DFT results

Crystal & Space group & Case & Theory & Remark & Result \\
\hline
alpha-SnO & #129 & As atom occupying a Sn lattice site (As$_{\mathrm{Sn}}$) & DFT-HSE06 & this method missed its lab check & highest stable charge q 1 e; q$_{min}$ (lowest stable charge state) 0.00 e \\
Ruddlesden-Popper-type Ba$_2$SnO$_4$ & - & I4/mmm symmetry, under stress-free conditions & r2SCAN+rVV10 & not checked against measurements & effective coordination number of Sn 6; maximum Sn displacement from the ideal position 0.00 Å; maximum O displacement from the ideal position 0.01 Å \\
OH-terminated amorphous SiO$_2$ (4.1 OH nm⁻²) & - & reaction O-H* + Hf(MeCp)2Me(OMe) → O-Hf(MeCp)2Me* + MeOH (Hf(MeCp)2Me(OMe) = methoxo(methyl)bis(methylcyclopentadienyl)hafnium) at a full inhibitor layer of acetic acid (bound by AcOH + OH* → C2H3O2* + H2O; 3.4 per nm²), A = 1.45 nm², P = 10 Pa & transition-state theory on ωB97M-V//r2SCAN+rVV10 & not checked against measurements; a spectator ligand has slipped on or left its metal; from a constrained structure, not a true saddle; one patch of a glass that a learned potential made; the slab has a lower form; with estimated vibrations & log10 k$_{fwd}$ (k$_{fwd}$ in s⁻¹, adsorbed reactant) at 250 °C -10.1 \\
bare TiN(100) & - & full inhibitor layer of butanoic acid (bound by nPrCOOH → C4H7O2* + ½ H2), 1.78 nm² cell, 5.6 molecules per nm² & optB88-vdW//r2SCAN+rVV10 & r2SCAN+rVV10 missed its lab check on layers' densities and losses; its electronic state is in doubt & average ΔE of reaction per molecule -2.60 eV; reaction energy for refilling the vacancy left by the most weakly bound molecule -2.15 eV \\
CH$_3$CCH adsorbed on the Rh(211) surface & - & - & detailed balance with unit sticking on optB88-vdW//rev-vdW-DF2 & the same calculation in rev-vdW-DF2 missed its lab check on binding energies & log10 of the rate constant for desorption in s⁻¹ at 200 °C -13.3; log10 of the rate constant for desorption in s⁻¹ at 300 °C -7.9; log10 of the rate constant for desorption in s⁻¹ at 400 °C -4.2 \\
the reaction TiHCpCl2* + H* → TiCpCl2* + H2* on Al-terminated γ-TiAl(110) & - & - & harmonic transition-state theory on optB88-vdW//rev-vdW-DF2 & the same calculation in rev-vdW-DF2 missed its lab check on barriers; only an estimate, as no saddle converged & log₁₀(k$_1$/s⁻¹), forward step, per site with θ = 1 for each adsorbed reactant, T = 200 °C 1.7; log₁₀(k$_1$/s⁻¹), forward step, per site with θ = 1 for each adsorbed reactant, T = 300 °C 3.7; log₁₀(k$_1$/s⁻¹), forward step, per site with θ = 1 for each adsorbed reactant, T = 400 °C 5.1; log10 of the reverse rate coefficient in s⁻¹ per surface site at 300 °C, for unit coverages of the reacting species 7.5 \\
hydroxylated hexagonal La2O3(0001), with 10.0 OH per nm² & - & etch step *La + *OH + HBr(g) → *La-Br + H2O(g) (HBr turning OH into H2O), 1.20 nm² cell & ωB97M-V//r2SCAN+rVV10 & not checked against measurements; the surface has many forms, and lower ones may exist; the surface is metastable, as it has a lower form & net reaction energy including product desorption, relative to the separated reactants -1.34 eV; energy of the separated products relative to the separated reactants, at the most favourable site found -1.58 eV; ΔE from separated reactants to adsorbed products, prior to desorption -1.62 eV \\
dissociation step Ti(CH$_3$)Cl(a) → TiCl(a) + CH$_3$(a) on the Si-terminated C49-TiSi$_2$(021) slab (bulk cell with a < c < b) & - & - & harmonic transition-state theory on optB88-vdW//rev-vdW-DF2 & the same calculation in rev-vdW-DF2 missed its lab check on barriers; the barrier may be too low, as DFT didn't follow the whole path & lg(k$_{fwd}$/s⁻¹) at 200 °C 11.7; lg(k$_{fwd}$/s⁻¹) at 300 °C 11.8; lg(k$_{fwd}$/s⁻¹) at 400 °C 11.9; log10 of the reverse rate coefficient in s⁻¹ per surface site at 300 °C, for unit coverages of the reacting species 5.4 \\
Si & - & substitutional Ca (Ca$_{\mathrm{Si}}$) & DFT-HSE06 & - & distance between Ca and its nearest neighbor Si in the +1 charge state 2.73 Å; displacement of Ca from the lattice site in charge state +1 1.12 Å; distance between Ca and its nearest neighbor Si in the 0 charge state 2.73 Å; displacement of Ca from the lattice site in charge state 0 1.16 Å; distance between Ca and its nearest neighbor Si in the -1 charge state 2.74 Å; displacement of Ca from the lattice site in charge state -1 1.09 Å \\
Co(PF$_3$)(ads) → Co(ads) + PF$_3$(ads) on CoSi(100) with mixed Co/Si termination & - & - & harmonic transition-state theory on RPBE//rev-vdW-DF2 & - & lg(k$_{fwd}$/s⁻¹) at 200 °C 9.8; lg(k$_{fwd}$/s⁻¹) at 300 °C 10.3; lg(k$_{fwd}$/s⁻¹) at 400 °C 10.7; log10 of the reverse rate coefficient in s⁻¹ per surface site at 300 °C, for unit coverages of the reacting species 9.6 \\
θ-Al2O3 & C2/m & vacancy of O, in its lowest form at each charge & DD-r2SCAN & not checked against measurements & Ω$_{rel}$ at q = 0 -1.8 Å3; biaxial strain coefficient of the formation energy, (001) plane, tensile strain positive, charge state q = 0 60 meV/%; formation energy change per unit tensile strain under [100] uniaxial stress, defect charge 0 -14 meV/% \\
SiH$_2$F adsorbed on the Si-terminated (112) surface of tetragonal MoSi$_2$ & - & - & rev-vdW-DF2 & this method missed its lab check & formation energy relative to HF(g), SiH$_4$(g) and H$_2$(g) -1.89 eV \\